Simulation summary

| Compound | Space group | Case | Theory | Result |
|---|---|---|---|---|
| Mg$_2$O$_8$Si$_2$Sn | C2/m | - | GW (G0W0@r²SCAN) | calculated E$_g$^dir 6.799 eV |
| Al$_4$AsGa$_2$P$_5$ | P3m1 | (0001) in-plane biaxial strain of -4.5% | HSE06 | calculated E$_g$^dir 2.741 eV; median energy of optical excitations 5.878 eV; E$_{strain}$ 57.14 meV/atom; mean in-plane normal stress in the tension-positive convention -10.14 GPa |